DFT results

According to r2SCAN, La2Mn2Co13Br2 in P321 has a strain at the best simple match to hexagonal BN(0001) that keeps its symmetry of 0.3 %.